- Ag3RuCl8 [R-3m]: r²SCAN+rVV10 average volume per atom 23 Å3/atom
- C6H8FeN4O3 [P-1]: r²SCAN+rVV10 N 2p orbital occupancy per atom 3.0, band center ε_2p − E_VBM of occupied N states -6.23 eV, H 1s orbital occupancy per atom 0.6, band center ε_1s − E_VBM of occupied H states -6.29 eV
- SrAg3Cd2 [P6/mmm]: r2SCAN Ag 4d orbital occupancy per atom 9.9, DOS-weighted average of E − E_F over occupied Ag 4d states -4.93 eV, Cd 4d orbital occupancy per atom 10, DOS-weighted average of E − E_F over occupied Cd 4d states -9.28 eV
- ScCo2AlC [Cmcm]: r2SCAN bare conduction-electron plasma energy E_p 3.25 eV, minimum unscreened ħω_p over polarizations 2.79 eV, lowest plasmon excitation energy 17.75 eV, solar energy absorption of an opaque layer 47 %, T_lum (film thickness 10 nm) 25 %, hyperbolic bandwidth 0.00 eV
- Zr3Al2 [P42/mnm]: r2SCAN net magnetic moment μ 0.0 μ_B/atom
- FeF3 (iron(III) fluoride) [Fd-3m]: r²SCAN+U zz component of the Fe electric-field-gradient tensor in its principal axis system -1.19 ×10²¹ V/m², EFG asymmetry (Fe) 0.10, zz component of the F electric-field-gradient tensor in its principal axis system 11.2 ×10²¹ V/m², EFG asymmetry (F) 0.22
- Rb4PdAs2S8 [P-1]: r²SCAN+rVV10 density-of-states mass of conduction electrons 2.5 mₑ, N_c at 300 K 9.9e+19 cm⁻³, energy offset of the second conduction band from the first 0.40 eV, m_h* 4.5 mₑ, effective hole mass for density of states calculations 6.5 mₑ, effective density of states at the valence band edge at 300 K 4.2e+20 cm⁻³
- Y2Cu2Ge3 [Cmcm]: r2SCAN 44 component of the elastic stiffness tensor in Voigt notation 65.2 GPa, 55 component of the elastic stiffness tensor in Voigt notation 85.0 GPa, 66 component of the elastic stiffness tensor in Voigt notation 63.9 GPa